Calculated properties

Crystal & Space group & Method & Result \\
\hline
SnZrO$_3$ & Pm$\bar{3}$m & PET-OMAD-S (machine-learned potential) & isotropic shear modulus μ (Hill approximation) 72.41 GPa; Hill Young's modulus E$_H$ 189.3 GPa; C$_{11}$ 319.1 GPa; C$_{12}$ 86.12 GPa; C$_{44}$ 52.14 GPa; Poisson's ratio (Voigt–Reuss–Hill average) 0.307 \\
RuNiGe4 & R-3m & PET-OMat-S (machine-learned potential) & lowest optical-branch frequency at the BZ center (negative for an imaginary mode) 59.14 cm^-1 \\